{"compound": "CFCCHC(CF2)O* → CF2CCHCCF* + O* on the Al-terminated θ-CuAl2(001) surface", "method": "harmonic transition-state theory on rev-vdW-DF2", "remark": "this method missed its lab check on barriers", "log10 of the rate constant of the forward reaction in s⁻¹ at 200 °C": 2.0, "log10 of the rate constant of the forward reaction in s⁻¹ at 300 °C": 4.1, "log10 of the rate constant of the forward reaction in s⁻¹ at 400 °C": 5.6, "log₁₀(k_−1/s⁻¹), reverse step, per site with θ = 1 for each reacting adsorbate, T = 300 °C": -6.7}
{"compound": "low-density non-crystalline InGaZnO4 (mass density 5.24 g/cm³)", "system": "O atom (bonded to 2 In and 1 Zn; 3.57 Å from the defect) at an O vacancy (charge +2; the missing O was bonded to 1 In, 1 Ga and 1 Zn; nearest metals In at 2.3 Å, Zn at 2.4 Å, Ga at 2.8 Å, In at 3.1 Å and Ga at 3.4 Å)", "method": "LAK on r2SCAN geometries", "remark": "such values missed their lab check; a learned potential made the glass; the sign means little, as η is near 1", "NQCC C_Q for ¹⁷O [MHz]": 4.21}
{"compound": "zinc-blende gallium antimonide", "space_group": "F-43m", "system": "B on the Ga site", "method": "r2SCAN+rVV10 with HSE06 band edges", "stable dopant charge state q (the only one) [e]": 0.00}
{"compound": "H_O (one H on an O site) in amorphous In-Ga-Zn oxide with In:Ga:Zn = 2:1:1", "system": "Fermi level at the conduction band minimum, against ½O2 and ½H2", "method": "DD-PBE0", "remark": "a learned potential made the glass; not checked against measurements; some of its traps are shallow in r2SCAN, and may ionise in a larger cell", "root-mean-square deviation of the formation energy from its site average, charge -1 [eV]": 0.51}